Simulation summary

C incorporated on the Al sublattice in α-aluminium oxide (in the q = -1 charge state) was studied in PBEsol (partly with r2SCAN force constants) + T-matrix (remark: not checked against measurements; the defect's scattering is probably a little low; a charged defect's resonance can depend on the cell's size), where its lowest resonant phonon-scattering frequency (sharp or broad, from the scattering phase shifts) equals 6.2 THz. Within r2SCAN + T-matrix, Ga incorporated on the B sublattice in zinc-blende boron phosphide (electrically neutral) (remark: not checked against measurements) is found to have a lowest resonant phonon-scattering frequency (sharp or broad, from the scattering phase shifts) of 4.9 THz. Within HSE06 (partly with r2SCAN force constants) + T-matrix, Ir incorporated on the Al sublattice in 2H-aluminum nitride (in the q = +2 charge state) (remark: not checked against measurements; the defect's scattering is probably a little low; a charged defect's resonance can depend on the cell's size; from a small supercell, whose images affect the defect strongly) is found to have a lowest resonant phonon-scattering frequency (sharp or broad, from the scattering phase shifts) of 2.2 THz. Sc incorporated on the C sublattice in 4H-silicon carbide [P6_3mc] (4H phase, off-center Sc_C(h) in the +1 charge state, akin to a vacancy-interstitial complex) was studied in r2SCAN + T-matrix (remark: not checked against measurements; the defect's scattering is probably a little low; a charged defect's resonance can depend on the cell's size), where its lowest resonant phonon-scattering frequency (sharp or broad, from the scattering phase shifts) equals 6.1 THz. F incorporated on the As sublattice in c-boron arsenide (charge state 0, optimized geometry with off-center F) was studied in HSE06 (partly with r2SCAN force constants) + T-matrix (remark: not checked against measurements; from a small supercell, whose images affect the defect strongly), where its lowest resonant phonon-scattering frequency (sharp or broad, from the scattering phase shifts) equals 3.3 THz. Within r2SCAN + T-matrix, In incorporated on the Ge sublattice in rutile germanium oxide [P4_2/mnm] (in the q = -1 charge state) (remark: not checked against measurements; the defect's scattering is probably a little low; a charged defect's resonance can depend on the cell's size) is found to have a lowest resonant phonon-scattering frequency (sharp or broad, from the scattering phase shifts) of 3.3 THz. Within r2SCAN + T-matrix, Si incorporated on the Zn sublattice in zinc-blende ZnSe [F-43m] (in the q = +2 charge state) (remark: not checked against measurements; the defect's scattering is probably a little low; a charged defect's resonance can depend on the cell's size) is found to have a lowest resonant phonon-scattering frequency (sharp or broad, from the scattering phase shifts) of 2.9 THz. Within r2SCAN + T-matrix, a vacancy on N's site in BN [F-43m] (charge +3) (remark: not checked against measurements; the defect's scattering is probably a little low; a charged defect's resonance can depend on the cell's size; a lower structure may have been missed; this charge state may not be the stable one) is found to have a lowest resonant phonon-scattering frequency (sharp or broad, from the scattering phase shifts) of 19 THz. Within r2SCAN + T-matrix, H incorporated on the O sublattice in monoclinic zirconium oxide (-1 charged defect at the triply coordinated oxygen position) (remark: not checked against measurements; the defect's scattering is probably a little low; a charged defect's resonance can depend on the cell's size; the change in the bonds probably reaches beyond the atoms calculated; the host's anharmonic force constants fit less well than usual; sensitive to a small gap between the defect's levels) is found to have a lowest resonant phonon-scattering frequency (sharp or broad, from the scattering phase shifts) of 6.5 THz. Within HSE06 (partly with r2SCAN force constants) + T-matrix, vanadium incorporated on the Hf sublattice in m-hafnium dioxide (in the q = +1 charge state) (remark: not checked against measurements; the defect's scattering is probably a little low; a charged defect's resonance can depend on the cell's size; the host's anharmonic force constants fit less well than usual) is found to have a lowest resonant phonon-scattering frequency (sharp or broad, from the scattering phase shifts) of 4.6 THz. Al incorporated on the Sn sublattice in rutile stannic oxide (in the q = -1 charge state) was studied in PBEsol (partly with r2SCAN force constants) + T-matrix (remark: not checked against measurements; the defect's scattering is probably a little low; a charged defect's resonance can depend on the cell's size), where its lowest resonant phonon-scattering frequency (sharp or broad, from the scattering phase shifts) equals 4.3 THz. N on Ge's site in zinc-blende GeSi [F-43m] (ordered model, neutral, 1 unpaired electron, N relaxed off the site) was studied in HSE06 (partly with r2SCAN force constants) + T-matrix (remark: not checked against measurements; leaves out scattering by the defect's spin or reorientation; from a small supercell, whose images affect the defect strongly; the real, disordered material conducts heat much less well), where its lowest resonant phonon-scattering frequency (sharp or broad, from the scattering phase shifts) equals 4.8 THz.